Computed values

[DFT-r2SCAN] extra Rh atom in phosphosilicate glass with one P to eight Si, in charge state +1, mean value across supercells (remark: the glass is a bond-switching model): q_Bader(Rh) at the starting point of migration = 0.76 e, total magnetisation at the starting point of the migration path = 2 μB, nearest-neighbour distance of Rh in the initial state of migration = 2.19 Å, host strain energy at the start of the migration path = 0.40 eV
[DFT-r2SCAN] niobium carbide (NbC) in Fm-3m, Rh replacing Nb (RhNb): Rh Bader charge = 0.57 e, μ(Rh) = 0 μB, defect relaxation volume = -1.7 Å3, shortest rhodium-carbon distance = 2.24 Å
[DFT-r2SCAN] tantalum disilicide (TaSi2) in P6222, Rh_i migration: Bader charge of Rh in the lowest-energy configuration = -2.57 e, magnetic moment of Rh in the lowest-energy state = 0 μB, relaxation volume in the lowest-energy state = 21.2 Å3, d_min(Rh-Si) in the lowest-energy configuration = 2.19 Å, d_min(Rh-Ta) in the lowest-energy configuration = 2.74 Å